First-principles data

* GaIn₄PSb₄ [Cm, monoclinic], (010) slab, thickness t = 4.5 Å: DFT-r2SCAN electron affinity 3.69 eV